Calculated properties

compound, system, theory, remark, result
amorphous oxide of Ga and Zn in the atomic ratio 1:5, "O atom (neighbours Zn at 1.86 Å (which has 3 O), Zn at 1.99 Å (4 O), Zn at 2.05 Å (4 O), Zn at 2.08 Å (5 O); 4.0 Å from the defect) at interstitial H (charge -1; as H on metal; nearest metals Zn at 1.6 Å, Zn at 1.7 Å, Zn at 3.1 Å, Zn at 3.5 Å and Ga at 3.5 Å)", r2SCAN meta-GGA, such values missed their lab check; a learned potential made the glass; usually not the lowest form at this charge; includes a lasting rearrangement of the glass, quadrupole coupling C_Q of ¹⁷O -2.79 MHz; field-gradient asymmetry η 0.66
polar Pca2₁ phase of HfO2 doped with N on 3.12% of anion sites and compensated by vacancies on 1.56% of O sites, "(001) film at 0% biaxial strain (Hf32O61N2 cell), uniform switching through the Pbcm phase, oxygen moving across the cation layers", r2SCAN meta-GGA, the same calculation in r2SCAN+rVV10 missed its lab check; real films switch at far lower fields, intrinsic coercive field from the path's steepest slope (forward) 20.5 MV/cm; intrinsic coercive field from the path's steepest slope (backward) 19.5 MV/cm
clean (0001)-oriented β-Si3N4 surface, "etch step SF4(g) → 3 F (each on 1 Si) + SF (on 1 N), with the surface's Si-N parted, and Si-N and Si-N formed (SF4 breaking its S-F bond), computational cell spanning 1.50 nm² in the surface plane", r²SCAN+rVV10, "the surface is metastable, as it has a lower form", "highest occupied level of the slab (before the step, relative to vacuum) -6.21 eV; lowest unoccupied level of the slab (before the step, relative to vacuum) -3.34 eV; change in the cell's outward dipole (with the products adsorbed, from the surface before the step) 0.03 e Å"
diffusion of O along the coincidence interface between Ir(111) and Ti-terminated TiN(111), "periodic interface cell with 16:13 surface cells, 13.9° between the lattices, TiN strain 0.8% × 0.8%", r2SCAN meta-GGA, this method missed its lab check; an idealized interface, energy of the interstitial O above the most stable state of O there 0.00 eV